First-principles data

When the reaction AsH3(g) + Cl* → AsH2* + HCl(g) (exchange with a surface group; the two bonds swap partners) at a surface Si atom on Cl-covered Si(001)-2×1 (2.36 nm² cell) is calculated with r2SCAN+rVV10 (remark: not checked against measurements), the activation energy Ea measured from the adsorbed state is 1.15 eV, the energy of the transition state with respect to the infinitely separated reactants is 1.01 eV and the activation barrier for the reverse reaction, starting from the adsorbed products is 0.53 eV. We ran RPBE//r2SCAN+rVV10 on the reaction O-H* + O-HfI3* → (O)2HfI2* + HI (later ligand exchange; following O-H* + HfI4 → O-HfI3* + HI; the grafted Hf is bonded to one O and one OH of the surface) on a-SiO2 surface, OH coverage 4.1 nm⁻² (1.45 nm² cell) (remark: r2SCAN+rVV10 missed its lab check on barriers; one patch of a glass that a learned potential made) and found that its Ea is 0.88 eV, its Ea,rev (from adsorbed products) is 0.41 eV and its ΔE‡_overall, largest rise from any state to a subsequent one, desorption step included is 0.88 eV.